Calculated properties

crystal  space group  system  functional  remark  result  measured
Pt2Pd3Si4  P3m1, trigonal  pressure: 5 GPa  r²SCAN+D3(BJ)-ATM+SOC  -  volume per atom 15.4 A^3/atom  -
Zr4TiMg5  P4/mmm, tetragonal  (001) in-plane biaxial strain of +2%  r²SCAN  -  volume per atom 21.4 A^3/atom  -
LaMnSiN  P4/nmm, tetragonal  [001] axis strained uniaxially by -3.6%  r²SCAN  -  DOS near E_F (about ±0.2 eV) 0.533 states/eV per atom; spin polarization P close to the Fermi level -37.97 %; largest local spin magnetic moment μ_spin 2.458 μ_B  -
Ga2Al2Se3S  P3m1  at 1 GPa  HSE06@PBE  -  computed band gap 1.62 eV  -
MgGa2Se4  P-42m, tetragonal  -  GGA-PBEsol  -  lowest optical phonon frequency at Γ (imaginary shown as negative) 73.34 cm^-1  -
MgCdZn2O4  Pm  +2% biaxial strain in the (010) plane, other dimensions held  MACE-MPA-0 (machine-learned potential)  -  energy difference ΔE with respect to the unstrained lattice 7.852 meV/atom; average in-plane stress (tensile positive) 4.537 GPa  -
K5Co2S4Br  I4mm, tetragonal  -  PET-OMat-S (machine-learned potential)  -  bulk modulus 26 GPa  -
C4H6O2S2  P-1, triclinic  -  HSE06+D3  -  maximum distance from O to its first-shell neighbors 1.230 Å  -
Pb2Cr3As2O2  I-4m2  -3% biaxial strain in the (001) plane  PBEsol+DMFT  -  largest paramagnetic-state d-shell local moment at long times 3.700 μ_B; maximum instantaneous local moment of a d shell 3.800 μ_B  -
BaAu2Bi2  P21/m, monoclinic  -  LDA  -  computed band gap 0.00 eV  -
NiAg6  R-3m  -  r²SCAN  -  volume per atom 16.4 A^3/atom  -
trigonal Se  -  strained +1.5% in shear between [11-20] and [0001]  HSE06+D3  -  m_e* 0.35 m0  -
BiGa2AlN4  I-4, tetragonal  -  SCAN  doubtful: it includes the strain energy of another functional's geometry  heat of formation -0.26 eV per atom  -
HfMnRhFe  P-42m, tetragonal  -  GGA-PBEsol  -  volume per atom 14.1 A^3/atom  -
YSc2InN  P4/mmm, tetragonal  (100) in-plane biaxial strain of -1.5%  r²SCAN  -  c lattice constant 4.677 Å; calculated density 5.402 g/cc; nearest-neighbor distance averaged over all atoms 2.447 Å; minimum first-shell distance around In 3.180 Å; maximum distance from In to its first-shell neighbors 3.262 Å; (100) out-of-plane strain 0.850 %  -
SmAgO3  Pm-3m, cubic  -  PET-OMat-S (machine-learned potential)  -  bulk modulus 152 GPa  -
HfTi2C2  P3m1, trigonal  pressure: 2.5 GPa  r²SCAN  -  volume per atom 13.1 A^3/atom  -
Hf2Co3NiSi4  C222, orthorhombic  -  GGA-PBEsol  -  heat of formation -0.82 eV per atom  -
ZnHgSSe  P3m1, trigonal  (10-10) in-plane biaxial strain of -1.5%  Stillinger-Weber (force field)  -  lowest optical phonon frequency at Γ (imaginary shown as negative) 68.32 cm^-1  -
Ni5AlAs  P4/mmm, tetragonal  -  v2-sregTM  -  DOS near E_F (about ±0.2 eV) 0.197 states/eV per atom  -
HfTiNi2Si2  Amm2, orthorhombic  -  SCAN  -  DOS near E_F (about ±0.2 eV) 0.522 states/eV per atom  -
Ru7In3  C2/m, monoclinic  -  HSE  -  volume per atom 15.2 A^3/atom  -
Pt2CoNiAl4  P4mm  -  GGA-PBEsol  -  DOS near E_F (about ±0.2 eV) 0.515 states/eV per atom  -
SrPb4Se4S  Immm, orthorhombic  (100) in-plane biaxial strain of -3%  AK13  -  computed band gap 1.49 eV  -
Sr4Sn3O10  I4/mmm, tetragonal  -  rigid-ion Morse (force field)  -  volume per atom 14.1 A^3/atom  -
RbBrCl2  R-3m, rhombohedral  -  GGA-PBEsol  -  direction-averaged hole mass m_h (harmonic mean) 1.781 m0; Voigt–Reuss–Hill shear modulus 6.26 GPa; modulus of elasticity (Hill average) 16.28 GPa; second-order elastic constant C11 22.61 GPa; second-order elastic constant C12 11.04 GPa  -
Ir3Ga  Fm-3m  -  LDA  -  net magnetic moment μ 0.00 μ_B/atom  -
PtCuF4  Immm, orthorhombic  under uniaxial strain of +3% in the [100] direction, other dimensions fixed  HSE  doubtful: the k-mesh, or the interpolation on it, may be too coarse  largest local spin magnetic moment μ_spin 0.724 μ_B  -
Sc5Co4Sb  P4/mmm  spins ferromagnetic  GGA-PBEsol  -  lattice parameter a 3.077 Å; c lattice constant 17.09 Å; calculated density 5.978 g/cc; nearest-neighbor distance averaged over all atoms 2.700 Å  -
CoAu5  P4/mmm, tetragonal  -  GGA-PBEsol  -  bulk modulus 178 GPa  -
GeO2  C2/m, monoclinic  [001] axis strained uniaxially by +1%  HSE  -  computed band gap 5.57 eV  unstrained GeO2 (rutile, P42/mnm): band gap = 4.68 eV
LiCaCl3  Cmc21, orthorhombic  strained +2.25% in shear between [001] and [010]  LDA  -  energy difference ΔE with respect to the unstrained lattice 0.455 meV/atom; shear stress τ 0.313 GPa  -